Simulation summary

| Formula | Symmetry | System | Method | Result | observed |
|---|---|---|---|---|---|
| manganese nickel nitride (Mn3NiN) | P-4m2 | - | DFT-PBEsol | density of states within about 0.4 eV of the Fermi level 0.929 states/eV per atom; largest spin moment on one atom 2.486 μB | - |
| ordered Ta0.5Nb0.5C | P-6 | - | DFT-PBEsol | density of states within about 0.4 eV of the Fermi level 0.527 states/eV per atom | - |
| SbB2N3 | P6_3/mmc | - | DFT (LDA) | density of states within about 0.4 eV of the Fermi level 0.413 states/eV per atom | - |
| NbMo3N4 | P-6m2 | P-6m2 ordered phase, 6% dissimilar pairs | DFT-r2SCAN | density of states within about 0.4 eV of the Fermi level 0.424 states/eV per atom; energy relative to the P-3m1 order -0.515 meV/atom | - |
| TiV2W3N6 | Imm2 | - | DFT-PBE | density of states within about 0.4 eV of the Fermi level 0.376 states/eV per atom | - |
| HfNbCN | P2_1/m | - | RPBE | density of states within about 0.4 eV of the Fermi level 0.327 states/eV per atom | - |
| Mn | Fmmm | - | DFT-PBEsol | density of states within about 0.4 eV of the Fermi level 1.681 states/eV per atom; largest spin moment on one atom 1.444 μB | Mn (α-Mn, I-43m): ordered moment = 1.9 μB (for Mn, first of four inequivalent moments) |
| MnFeGe2 | P6/mmm | (0001)-plane biaxial strain: +0.5% | DFT (LDA) | density of states within about 0.4 eV of the Fermi level 0.939 states/eV per atom; spin polarisation near the Fermi level -13.75 %; largest spin moment on one atom 1.398 μB; energy relative to the unstrained cell 0.882 meV/atom; mean in-plane stress, positive in tension 1.943 GPa | - |